First-principles data

According to HISS, vacant O site near the boundary between Al₂O₃ and Al₀.₂₅Ga₀.₇₅N(0001) (4.8 Å into the amorphous Al2O3 from interface 1, the Ga face, (0001), of Al0.25Ga0.75N against Al2O3, at a site bonded to 3 Al) (remark: one site in one model; shallow levels aren't counted; a nearby site is lower; a lower state of another sort isn't counted; a lower structure may be missing) has a thermodynamically stable charge state for E_F at the Al₀.₂₅Ga₀.₇₅N valence band maximum of 2 e and a most stable defect charge when the Fermi energy is at the bottom of the Al₀.₂₅Ga₀.₇₅N conduction band of 0.00 e.